Computed values

* VSn3Se8 (P2/m): LDA net moment 0.06 μB per atom
* VFeF₆ (R3̄), -2% biaxial strain in the (0001) plane: PBEsol+SOC net moment 0.37 μB per atom